DFT results

We ran DFT (r2SCAN) on Li2S (P6_3/mmc, no. 194) and found that its net moment is 0.00 μB per atom.
When Cu2ZnGeTe4 (I-4) is calculated with HSE06+D3, the net moment is 0.00 μB per atom.